[r2SCAN+rVV10//rev-vdW-DF2] Al(CH3C(O)CHC(O)CH3)I2 adsorbed at the Al/Ir-terminated (110) face of IrAl, acac: acetylacetonate (remark: the same calculation in rev-vdW-DF2 missed its lab check on binding energies; some starts fell apart, so it may be short-lived): adsorption Gibbs free energy ΔG_ads(T, p) at T = 200 °C and p = 10 Pa, harmonic approximation = -1.25 eV, adsorption Gibbs free energy ΔG_ads(T, p) at T = 300 °C and p = 10 Pa, harmonic approximation = -0.90 eV, adsorption Gibbs free energy ΔG_ads(T, p) at T = 400 °C and p = 10 Pa, harmonic approximation = -0.57 eV
[optB88-vdW//rev-vdW-DF2] C2H6 adsorbed on the W (110) facet (remark: the same calculation in rev-vdW-DF2 missed its lab check on binding energies): adsorption Gibbs free energy ΔG_ads(T, p) at T = 200 °C and p = 10 Pa, harmonic approximation = 0.67 eV, adsorption Gibbs free energy ΔG_ads(T, p) at T = 300 °C and p = 10 Pa, harmonic approximation = 0.86 eV, adsorption Gibbs free energy ΔG_ads(T, p) at T = 400 °C and p = 10 Pa, harmonic approximation = 1.05 eV
[r2SCAN+rVV10//rev-vdW-DF2] CH3CHCHC(CH3)O on the mixed cobalt/silicon-terminated CoSi (100) surface (remark: the same calculation in rev-vdW-DF2 missed its lab check on binding energies; the slab's lower magnetic state isn't used): adsorption Gibbs free energy ΔG_ads(T, p) at T = 200 °C and p = 10 Pa, harmonic approximation = -0.96 eV, adsorption Gibbs free energy ΔG_ads(T, p) at T = 300 °C and p = 10 Pa, harmonic approximation = -0.66 eV, adsorption Gibbs free energy ΔG_ads(T, p) at T = 400 °C and p = 10 Pa, harmonic approximation = -0.35 eV
[r2SCAN+rVV10//rev-vdW-DF2] CH3CH(CH3)NH2 on the mixed nickel/silicon-terminated NiSi (111) surface (remark: the same calculation in rev-vdW-DF2 missed its lab check on binding energies): adsorption Gibbs free energy ΔG_ads(T, p) at T = 200 °C and p = 10 Pa, harmonic approximation = -0.48 eV, adsorption Gibbs free energy ΔG_ads(T, p) at T = 300 °C and p = 10 Pa, harmonic approximation = -0.22 eV, adsorption Gibbs free energy ΔG_ads(T, p) at T = 400 °C and p = 10 Pa, harmonic approximation = 0.03 eV
[optB88-vdW//rev-vdW-DF2] SiH3CH2CHCH2/RhSi(011) (MnP-type, Si-terminated, axes b < a < c) (remark: the same calculation in rev-vdW-DF2 missed its lab check on binding energies): adsorption Gibbs free energy ΔG_ads(T, p) at T = 200 °C and p = 10 Pa, harmonic approximation = 0.30 eV, adsorption Gibbs free energy ΔG_ads(T, p) at T = 300 °C and p = 10 Pa, harmonic approximation = 0.59 eV, adsorption Gibbs free energy ΔG_ads(T, p) at T = 400 °C and p = 10 Pa, harmonic approximation = 0.88 eV
[RPBE//rev-vdW-DF2] CH3I adsorbed on the Ru (0001) facet (remark: the same calculation in rev-vdW-DF2 missed its lab check on binding energies): adsorption Gibbs free energy ΔG_ads(T, p) at T = 200 °C and p = 10 Pa, harmonic approximation = 0.66 eV, adsorption Gibbs free energy ΔG_ads(T, p) at T = 300 °C and p = 10 Pa, harmonic approximation = 0.88 eV, adsorption Gibbs free energy ΔG_ads(T, p) at T = 400 °C and p = 10 Pa, harmonic approximation = 1.10 eV
[RPBE//rev-vdW-DF2] CH3CCH adsorbed on the Rh (211) facet (remark: the same calculation in rev-vdW-DF2 missed its lab check on binding energies): adsorption Gibbs free energy ΔG_ads(T, p) at T = 200 °C and p = 10 Pa, harmonic approximation = -0.62 eV, adsorption Gibbs free energy ΔG_ads(T, p) at T = 300 °C and p = 10 Pa, harmonic approximation = -0.35 eV, adsorption Gibbs free energy ΔG_ads(T, p) at T = 400 °C and p = 10 Pa, harmonic approximation = -0.08 eV
[r2SCAN+rVV10//rev-vdW-DF2] Al(CH2CHCH2)I2 on the mixed aluminum/cobalt-terminated CoAl (110) surface (remark: the same calculation in rev-vdW-DF2 missed its lab check on binding energies; an adsorbate has partly split; close to its periodic image, so may depend on the cell's size; some starts fell apart, so it may be short-lived; the slab's lower magnetic state isn't used): adsorption Gibbs free energy ΔG_ads(T, p) at T = 200 °C and p = 10 Pa, harmonic approximation = -2.59 eV, adsorption Gibbs free energy ΔG_ads(T, p) at T = 300 °C and p = 10 Pa, harmonic approximation = -2.27 eV, adsorption Gibbs free energy ΔG_ads(T, p) at T = 400 °C and p = 10 Pa, harmonic approximation = -1.95 eV
[optB88-vdW//rev-vdW-DF2] Si(CH3)3(N(CH3)2) adsorbed on the Mo(110) surface (remark: the same calculation in rev-vdW-DF2 missed its lab check on binding energies): adsorption Gibbs free energy ΔG_ads(T, p) at T = 200 °C and p = 10 Pa, harmonic approximation = 0.22 eV, adsorption Gibbs free energy ΔG_ads(T, p) at T = 300 °C and p = 10 Pa, harmonic approximation = 0.51 eV, adsorption Gibbs free energy ΔG_ads(T, p) at T = 400 °C and p = 10 Pa, harmonic approximation = 0.80 eV
[rev-vdW-DF2] SiI2 adsorbed on the Si-terminated C54 TiSi2(111) surface (remark: this method missed its lab check on binding energies; some starts fell apart, so it may be short-lived): adsorption Gibbs free energy ΔG_ads(T, p) at T = 200 °C and p = 10 Pa, harmonic approximation = -0.86 eV, adsorption Gibbs free energy ΔG_ads(T, p) at T = 300 °C and p = 10 Pa, harmonic approximation = -0.59 eV, adsorption Gibbs free energy ΔG_ads(T, p) at T = 400 °C and p = 10 Pa, harmonic approximation = -0.32 eV
[r2SCAN+rVV10//rev-vdW-DF2] HBr bound to the Si-terminated (210) face of TiSi (unit cell with b < c < a) (remark: the same calculation in rev-vdW-DF2 missed its lab check on binding energies): adsorption Gibbs free energy ΔG_ads(T, p) at T = 200 °C and p = 10 Pa, harmonic approximation = 0.49 eV, adsorption Gibbs free energy ΔG_ads(T, p) at T = 300 °C and p = 10 Pa, harmonic approximation = 0.70 eV, adsorption Gibbs free energy ΔG_ads(T, p) at T = 400 °C and p = 10 Pa, harmonic approximation = 0.91 eV
[optB88-vdW//rev-vdW-DF2] HI adsorbed on an aluminum-terminated γ-TiAl(110) slab (remark: the same calculation in rev-vdW-DF2 missed its lab check on binding energies): adsorption Gibbs free energy ΔG_ads(T, p) at T = 200 °C and p = 10 Pa, harmonic approximation = 0.71 eV, adsorption Gibbs free energy ΔG_ads(T, p) at T = 300 °C and p = 10 Pa, harmonic approximation = 0.91 eV, adsorption Gibbs free energy ΔG_ads(T, p) at T = 400 °C and p = 10 Pa, harmonic approximation = 1.12 eV
[optB88-vdW//rev-vdW-DF2] ring species cyclo[CH2CH2CH2CH2CH2] adsorbed on Si-terminated IrSi(011), axes ordered b < a < c (remark: the same calculation in rev-vdW-DF2 missed its lab check on binding energies): adsorption Gibbs free energy ΔG_ads(T, p) at T = 200 °C and p = 10 Pa, harmonic approximation = 0.58 eV, adsorption Gibbs free energy ΔG_ads(T, p) at T = 300 °C and p = 10 Pa, harmonic approximation = 0.81 eV, adsorption Gibbs free energy ΔG_ads(T, p) at T = 400 °C and p = 10 Pa, harmonic approximation = 1.05 eV
[r2SCAN+rVV10//rev-vdW-DF2] MoI4 adsorbed on Si-terminated tetragonal MoSi2(112) (remark: the same calculation in rev-vdW-DF2 missed its lab check on binding energies; some starts fell apart, so it may be short-lived): adsorption Gibbs free energy ΔG_ads(T, p) at T = 200 °C and p = 10 Pa, harmonic approximation = -2.02 eV, adsorption Gibbs free energy ΔG_ads(T, p) at T = 300 °C and p = 10 Pa, harmonic approximation = -1.73 eV, adsorption Gibbs free energy ΔG_ads(T, p) at T = 400 °C and p = 10 Pa, harmonic approximation = -1.44 eV
[RPBE//rev-vdW-DF2] CO adsorbed on Ir(111) (remark: the same calculation in rev-vdW-DF2 missed its lab check on binding energies): adsorption Gibbs free energy ΔG_ads(T, p) at T = 200 °C and p = 10 Pa, harmonic approximation = -0.63 eV, adsorption Gibbs free energy ΔG_ads(T, p) at T = 300 °C and p = 10 Pa, harmonic approximation = -0.39 eV, adsorption Gibbs free energy ΔG_ads(T, p) at T = 400 °C and p = 10 Pa, harmonic approximation = -0.16 eV
[r2SCAN+rVV10//rev-vdW-DF2] ring species cyclo[CH(CH3)CH2CH2CH2CH2] adsorbed on Si-terminated PtSi(011), axes ordered b < a < c (remark: the same calculation in rev-vdW-DF2 missed its lab check on binding energies): adsorption Gibbs free energy ΔG_ads(T, p) at T = 200 °C and p = 10 Pa, harmonic approximation = 0.65 eV, adsorption Gibbs free energy ΔG_ads(T, p) at T = 300 °C and p = 10 Pa, harmonic approximation = 0.90 eV, adsorption Gibbs free energy ΔG_ads(T, p) at T = 400 °C and p = 10 Pa, harmonic approximation = 1.14 eV